Calculated properties

Within r2SCAN, Mg3B7O13S in I-4c2 is found to have a ⟨V_Bader⟩(Mg) of 5.3 Å³, a ⟨V_Bader⟩(B) of 1.2 Å³, a ⟨V_Bader⟩(O) of 12.4 Å³ and a ⟨V_Bader⟩(S) of 33.4 Å³.
rhombohedral La4ZnAl3 in R-3m was studied in r2SCAN, where its ⟨V_Bader⟩(La) equals 25.6 Å³, its ⟨V_Bader⟩(Zn) equals 26.0 Å³ and its ⟨V_Bader⟩(Al) equals 30.7 Å³.
tetragonal TaRuPt2 in I4/mmm was studied in r2SCAN, where its ⟨V_Bader⟩(Ta) equals 12.0 Å³, its ⟨V_Bader⟩(Ru) equals 14.8 Å³ and its ⟨V_Bader⟩(Pt) equals 17.1 Å³.
tetragonal MnGaTaO6 in P4_2nm was studied in r2SCAN+U, where its ⟨V_Bader⟩(Mn) equals 6.7 Å³, its ⟨V_Bader⟩(Ga) equals 6.9 Å³, its ⟨V_Bader⟩(Ta) equals 8.9 Å³ and its ⟨V_Bader⟩(O) equals 11.7 Å³.